DFT-PBEsol gives Mg4GaSn (space group P4/mmm, no. 123) a bulk modulus B0 of 44 GPa.
MACE-MPA-0 (machine-learned potential) gives NaAl2S3I (space group Cm, no. 8) (-2.25% biaxial (001) strain at constant perpendicular cell length) a strain energy per atom of 6.747 meV per atom and an average in-plane stress (σxx + σyy)/2 (tensile > 0) of -1.897 GPa.
DFT-r2SCAN predicts that BaMgSi3 (space group I-4m2, no. 119) has a ρλ along the c-axis of 23.51 10⁻¹⁶ Ω m².
TM predicts that Ir2AlSi (space group Fm-3m) has a ΔEf of -0.61 eV per atom.